Formula	Case	Functional	Remark	Voronoi atomic spin population ρ [electrons]	Site-projected net spin of s character (PAW sphere) [electrons]	N_p↑ − N_p↓ in the atom's PAW sphere [electrons]	d-projected spin magnetization within the atom's PAW sphere [electrons]
Si	interstitial osmium atom, charge +1, spin 1/2, about D2d symmetry, nucleus: Si with 4 Si at 2.33 to 2.39 Å and 1 Os at 2.46 Å, 2.46 Å from the atom with the most spin, mean of 4 alike	HSE	sensitive to the k-mesh	0.072	0.002	0.029	-0.001